First-principles data

We ran r2SCAN + harmonic transition-state theory on B migration by the interstitial mechanism in HfC (Fm-3m) (remark: not checked against measurements; most of the impurity would be trapped at vacancies, so a measured diffusivity would be lower) and found that its log₁₀[D(100 °C)/(m² s⁻¹)] is -15.5, its log₁₀[D(400 °C)/(m² s⁻¹)] is -11.6, its log₁₀[D(800 °C)/(m² s⁻¹)] is -9.9, its Arrhenius activation energy Ea of diffusion at 400 °C is 0.64 eV and its log10 D0 (D0 in m²/s, T = 400 °C) is -6.9. We ran harmonic transition-state theory on RPBE//rev-vdW-DF2 on Al(CH3)3I* dissociation to Al(CH3)3* + I* on the (110) face of Al-terminated D0₂₃ (ZrAl3-type) ZrAl3 (remark: only an estimate, as no saddle converged) and found that its log10 of the site-normalized backward rate constant in s⁻¹ at unit coverages, 300 °C is 10.0. We ran LAK on r2SCAN geometries on an O atom (bonded to 1 In and 3 Zn; 2.80 Å from the defect) at interstitial H (charge -1; as H on metal; nearest metals Zn at 1.6 Å, In at 1.9 Å, Zn at 2.4 Å, Zn at 2.5 Å and Ga at 2.9 Å) in a-In–Ga–Zn–O with cation ratio In:Ga:Zn = 2:1:3 (remark: such values missed their lab check; a learned potential made the glass; usually not the lowest form at this charge) and found that its C_Q(¹⁷O) is 2.19 MHz. We ran HSE06+D3(BJ) on a Se vacancy with added N close to the interface between amorphous Al2O3 and the underlying monolayer WSe2 (distance to interface 1 = 1.6 Å, in 1L-WSe2) (remark: one site in one model; one charge is only metastable; includes a wider rearrangement of the stack; this method missed its lab check) and found that its thermodynamic charge transition level ε(+1/0) relative to the valence band maximum of monolayer WSe2 is -0.19 eV. We ran DD-r2SCAN on the titanium–carbon complex (Ti_{Si}–C_{Si}) in β-trisilicon tetranitride (net spin moment: 0 μB for charge 0, 1 μB for charge -1, metastable defect configuration for charge -1) and found that its (0/−1) CTL above the VBM is 3.92 eV and its (0/−1) CTL below the CBM is 3.03 eV. When an O atom (neighbours Ga at 1.85 Å (which has 4 O), In at 2.06 Å (5 O), In at 2.13 Å (6 O)) in InGaZnO4 in the amorphous phase (quenched structure 5, no defects, broadening of 1 eV, energy axis shifted so the ZnO peak matches experiment) is calculated with r2SCAN with a full core hole (remark: such values missed their lab check; a learned potential made the glass), the onset energy of the oxygen K-edge NEXAFS spectrum at the 0.25 Mb level is 531.93 eV, the centroid energy of the O K-edge absorption spectrum between 528 and 548 eV is 538.51 eV, the position of the 1st of 2 absorption peaks at the O K edge is 533.7 eV and the energy of the 2nd of 2 peaks in the O K-edge XANES is 537.1 eV. When technetium replacing silicon in α-quartz silicon(IV) oxide (No. 154) (charge 0, spin 1/2, about C2 symmetry, nucleus: O with 1 Si at 1.62 Å and 1 Tc at 1.86 Å, 1.86 Å from the atom with the most spin, mean of 2 alike) is calculated with r2SCAN on HSE06 geometries (remark: the ground state is unsure; in a test radical the isotropic part was over 25% off the all-electron value), the isotropic part of the ¹⁷O hyperfine tensor is -9.81 MHz and the ¹⁷O anisotropic HFCC A_aniso (A∥ = A_iso + 2A_aniso) is -11.6 MHz. When the dissociation of adsorbed CH3C(CH3)C(CH3)CH3 into adsorbed CH3C(CH2)C(CH3)CH3 and H on the Al/Ru-terminated RuAl(110) surface is calculated with rev-vdW-DF2, the breaking C-H bond distance at the TS is 1.34 Å, the abs(ν_imag) at the TS, rigid slab is 235 cm⁻¹, the Q_ads^TS (Bader, net) is -0.33 e and the zero-point vibrational energy correction to the forward reaction barrier is -0.08 eV. We ran harmonic transition-state theory on RPBE//rev-vdW-DF2 on BH2N(C(CH3)(NCH3))(CH3)* → BHN(C(CH3)(NCH3))(CH3)* + H* on the Ni(111) surface and found that its base-10 logarithm of the reactive sticking coefficient at 300 °C is -2.2. We ran r2SCAN on Rh on In's site in zinc-blende InP (F-43m) (net spin 0 μB at charge +2 and 1 μB at charge +1) (remark: such barriers missed their lab check, and real ones can be far lower) and found that its Marcus barrier height for electron trapping at the defect with charge +2 is 1.15 eV, its classical barrier to hole trapping by the defect in charge state +1, from configuration-coordinate curves is 0.01 eV and its nonradiative hole capture barrier in the Marcus approximation, charge state +1 before capture is 0.01 eV. We ran TASK on r2SCAN geometries on GaAlAs2 (P-4m2) with C on 3.12% of the Al sites (3.4×10²⁰ cm⁻³) (ordered alloy, periodic array of neutral dopants, at the undoped r2SCAN lattice, no spin-orbit coupling) (remark: not checked against measurements) and found that its M_tot per dopant is 0.81 μB, its C magnetic moment is 0.13 μB and its magnetic moment on the nearest neighbors of C is 0.17 μB. We ran ωB97X-V on the reactant complex of the gas-phase ligand exchange WHCl4 + BH3 → WH2Cl3 + BH2Cl (doublet) and found that its r_B–Cl (bond formed during the reaction) is 3.24 Å and its MBO(B–Cl) for the bond formed during the reaction is 0.00. We ran LAK on r2SCAN geometries on an In atom (bonded to 6 O; 3.82 Å from the defect) at an O vacancy holding two H (charge +2; as one H on metal and a hydroxyl; the missing O was bonded to 1 In, 2 Ga and 1 Zn; nearest metals Ga at 1.8 Å, Ga at 2.3 Å, In at 2.4 Å, Zn at 2.8 Å and Ga at 3.4 Å) in amorphous In-Ga-Zn oxide (In:Ga:Zn = 2:3:1) (remark: such values missed their lab check, which had only other elements; a learned potential made the glass) and found that its ¹¹⁵In quadrupolar coupling constant C_Q is 215 MHz. When rutile TiO2 with 2 Ti replaced by La and 2 interstitial lithium in a supercell of 8 formula units (most favorable arrangement found, P1 symmetry, no external stress) is calculated with r2SCAN+rVV10 (remark: not checked against measurements; the rutile cell is partly reconstructed; another form of the cell is lower in this method), the effective coordination number (ECN) of lanthanum is 6.8, the max. La displacement from ideal site is 0.84 Å, the max. O displacement from ideal site is 1.13 Å, the average Li bond length is 2.007 Å, the minimum Li bond distance d_min is 1.911 Å and the effective coordination number (ECN) of lithium is 4.4. When a W atom (bonded to 2 O at 2.10 to 2.17 Å and 7 W at 2.64 to 3.19 Å; bonded to the added O; in the electrode's outer plane) at interstitial O (1.4 Å outside the electrode's outer plane) in a stack of W(110)/a-Al2O3/W(110) stack with 6.2 extra O atoms per nm² is calculated with LAK ΔSCF on r2SCAN geometries (remark: atoms' shifts narrowly missed their lab check; one small model of the interface; the stack has a lower, rebuilt form), the W 4f CLS vs. the same atom with the defect absent is 0.34 eV. We ran rev-vdW-DF2 on the N2H4* + I* → NH2NH* + HI* step on the (100) surface of HfN with mixed Hf/N termination (remark: this method missed its lab check; freeing the products takes more than this barrier; a lower minimum lies just before the saddle; probably too high; no saddle, and the path may rise further; a reactant or product has no intact minimum) and found that its proposed-path barrier height with the reactants adsorbed far apart as the zero of energy is 1.67 eV. When clean adatom/rest-atom reconstructed Si(111)-(2×2) after uptake of 2.0 HBr/nm² (simulation cell with a 1.53 nm² cross-section parallel to the surface) is calculated with r2SCAN+rVV10 (remark: a rebuilt layer, which a real surface needn't reach; this method missed its lab check on level shifts), the valence band edge of the top half of the slab, referenced to the vacuum level is -5.41 eV and the vacuum-referenced CBM projected on the upper half of the slab is -4.20 eV. When Sc on Si's site next to vanadium (V, which isn't a vacancy) on Si's site in 4H-SiC (P63mc) (4H polytype, charge -1, spin 1/2, on the quasi-cubic site of Si and the quasi-cubic site of Si, about C1 symmetry, nucleus: C with 2 Si at 1.82 to 1.83 Å, 1 V at 1.88 Å and 1 Sc at 2.12 Å, 1.88 Å from the atom with the most spin) is calculated with r2SCAN on HSE06 geometries (remark: in a test radical the isotropic part was over 25% off the all-electron value), the A_iso(¹³C) is -23.2 MHz and the dipolar ¹³C hyperfine coupling constant T (A∥ = a_iso + 2T) is -4.71 MHz. When the breaking of the Si-O bond in Si(OH)3-OH with H2PO4⁻ as the aqueous etching species (associative pathway, 3 additional explicit waters, etchant concentration 1 mol/L) is calculated with r2SCAN-D4/SMD//B3LYP-D4 (remark: this method missed its lab check), the Gibbs free energy of the first transition state (Si-O bond formation) relative to the separated reactants at 25 °C is 34.4 kJ mol⁻¹, the ΔG of the first intermediate (adduct) vs. separated reactants at 25 °C is 32.3 kJ mol⁻¹, the Gibbs free energy change from the isolated reactants to the second transition state (involving 2 H transfers) at 25 °C is 46.4 kJ mol⁻¹, the G_rel of intermediate 2 (adduct, 25 °C, reference: reactants at infinite separation) is 44.4 kJ mol⁻¹ and the Int3 adduct free energy vs. free reactants (25 °C) is 42.0 kJ mol⁻¹. When a Zn atom (with a share of the trapped electrons; neighbours O at 1.99, 2.03 and 2.13 Å; nearest metal Ga at 2.47 Å; 2.48 Å from the defect) at interstitial H (charge -1; as a hydroxyl; nearest metals Zn at 2.4 Å, Ga at 2.4 Å, Zn at 2.5 Å, Zn at 2.7 Å and Zn at 2.7 Å) in amorphous Ga-Zn-O with Ga:Zn = 1:5 is calculated with r2SCAN (remark: such values missed their lab check; a learned potential made the glass; metals trap two of the electrons, and in HSE06 such forms are almost never as stable as charge +1; includes a lasting rearrangement of the glass), the C_Q(⁶⁷Zn) is -21.4 MHz and the asymmetry parameter of the nuclear quadrupole interaction is 0.53. We ran r2SCAN on titanium replacing vanadium in VN (vanadium(III) nitride) (No. 187) (chemical-potential range limited by precipitation of the pure elements or by vacancies forming spontaneously, without other compounds as competing phases) (remark: not checked against measurements) and found that its solution energy of Ti under V-rich conditions, relative to bulk Ti is -0.25 eV and its solution energy of Ti under N-rich conditions, relative to bulk Ti is -2.96 eV. When the recoil ejection of HfF from the surface of rearranged form of bare monoclinic HfO2(001), then modified (O replaced by 2 F: 11.4 per nm²) (kick along the outward normal to the group HfF as a whole with ligands that it shared with its neighbours, which has 2 Hf-O, 4 Hf-F and 1 F-Hf bonds to the surface and whose Hf lies 1.22 Å below the highest atom, 1.06 nm² cell at 0 K) is calculated with r2SCAN molecular dynamics (remark: not checked against measurements; may be off, as the trajectory didn't conserve energy well), the outward translational energy of desorbed HfF4 (estimated, 20.23 eV recoil) is 1.11 eV. We ran RPBE//rev-vdW-DF2 on N2H4 on Cp-precovered Rh(111) (1.3 Cp/nm²) (1.57 nm² of surface per periodic cell) (remark: the same calculation in rev-vdW-DF2 missed its lab check on clean surfaces) and found that its energy of adsorption (negative = exothermic) is -0.32 eV. We ran rev-vdW-DF2 on SiF3* on Si-terminated tetragonal WSi2(112) precovered with 14.5 Si*/nm² (1.24 nm² of surface per periodic cell) (remark: this method missed its lab check on clean surfaces; an adsorbed state may be short-lived; the search may have missed a lower arrangement of the layer) and found that its reaction energy to form it from the gases HF, SiH4 and H2 is -4.67 eV and its adsorption energy difference from the bare surface (positive if weaker) is -0.02 eV. We ran r2SCAN on interstitial O near the interfaces of the HfO2/SiO2/Si(110) structure (1.6 Å into the amorphous HfO2 from interface 3, the second interface of SiO2 with HfO2, bonded to 2 Hf + 1 O at charge 0, bonded to 3 Hf at charge -2) (remark: one site in one model; one charge is only metastable; the defect moves or rebonds away from this site; its depth differs with its charge; the same calculation in HSE06 missed its lab check) and found that its ε(-1/-2) − E_VBM, Si is -1.30 eV. We ran r2SCAN on Nb interstitial in a-Si3N4 (charge +3 e, most stable site in each amorphous cell, cell-averaged) (remark: a learned potential made the glass; the guest binds to a flaw of the glass in some cells) and found that its QTAIM charge of Nb is 2.00 e and its M_tot is 1 μB. When H3O⁺-assisted cleavage of the Ga–N bond by HF in water for the Ga(NH2)2(NH3)-NHGa(NH2)2(NH3) cluster model of GaN (route starting with metal binding of the new group, in 1 M pre-associated etchant with 3 extra explicit solvent waters) is calculated with r2SCAN-D4/SMD//B3LYP-D4 (remark: this method missed its lab check; the change with temperature is unreliable; the metal has fewer neighbors than in many solids, so may react far more easily than its film; the metal may hold too few waters; ωB97M-V's barriers on metals are below measured ones; forms with a further bridge, which can be much lower, were left out), the per-bond log10 TST rate (rate in s⁻¹) for 1 M preassociated etchant at T = 80 °C is 2.8. When low-k OSG Si-C scission by OH⁻(aq) with N(CH3)4⁺(aq) (cluster model Si(OSiH3)(OH)2-CH3) (3 extra explicit H2O, [preassociated etchant] = 1 M, associative mechanism) is calculated with r2SCAN-D4/SMD//B3LYP-D4 (remark: this method missed its lab check), the ΔG of the reactant complex vs. separated reactants (25 °C) is -15.1 kJ mol⁻¹, the Gibbs free energy of the first transition state (Si-O bond formation) relative to the separated reactants at 25 °C is 37.5 kJ mol⁻¹, the ΔG(INT) vs. separated reactants (adduct, 25 °C) is 26.5 kJ mol⁻¹, the Gibbs energy at 25 °C of the second transition state, where the Si–C bond is cleaved and hydrogen is transferred, referenced to infinitely separated reactants is 118.5 kJ mol⁻¹ and the Gibbs free energy of the product complex relative to the separated reactants at 25 °C is -114.7 kJ mol⁻¹. We ran HSE06 on an added Si atom (bonded to 3 N at 1.78 to 1.80 Å; 0.8 Å into the Al0.25Ga0.75N from the interface at the metal face (0001) of Al0.25Ga0.75N) at a Ga dangling bond (backed by three N) with Si in place of the Ga (charge +1; spin moment 1 μB; 0.8 Å into the Al0.25Ga0.75N from the interface at the metal face (0001) of Al0.25Ga0.75N) in a stack of SiO2 on the polar faces of Al0.25Ga0.75N (remark: one small model of the interface) and found that its ground-state IAO charge of Si is 1.12 e. When a Zn atom (bonded to 4 O; 2.89 Å from the defect) at interstitial H (charge -1; as a hydroxyl; nearest metals Zn at 2.5 Å, Zn at 2.6 Å, Zn at 2.7 Å, Zn at 2.8 Å and Zn at 2.9 Å) in amorphous In-Zn-O with In:Zn = 1:2 is calculated with LAK on r2SCAN geometries (remark: such values missed their lab check; a learned potential made the glass; it may ionize in a larger cell; metals trap two of the electrons, and in HSE06 such forms are almost never as stable as charge +1; includes a lasting rearrangement of the glass), the C_Q(⁶⁷Zn) is 23.5 MHz. When an extra Ag atom in amorphous AlN (charge +1, mean over cells) is calculated with PBEsol on r2SCAN geometries (remark: not checked against measurements; a learned potential made the glass; a lower path may be missing), the barrier to diffuse 10 Å from its lowest-energy site is 2.75 eV. When gaseous NbF4(NEtMe) (name: (ethylmethylamido)tetrafluoroniobium) is calculated with binary-encounter-Bethe (BEB) theory on Hartree-Fock orbitals with an ωB97M-V threshold (remark: not checked against measurements), the total electron ionization (EI) cross-section maximum is 15.9 Å² and the energy of the electron-impact ionisation cross-section maximum is 99 eV.